Calculated properties

Compound  Functional  Remark  h_Au above the outer atomic plane (q = 0) [Å]  net Bader charge of Au in the 0 charge state [e]  net spin magnetic moment (q = -1) [μ_B]  Nearest-neighbor distance of the Au atom (to Si) in the -1 charge state [Å]  h_Au above the outer atomic plane (q = -1) [Å]  net Bader charge of Au in the -1 charge state [e]
an adatom of Au on free-standing monolayer WSi2N4  DFT-HSE06  such sites, shapes and spins missed their lab check  2.60  -0.07  0.0  2.30  2.83  -0.68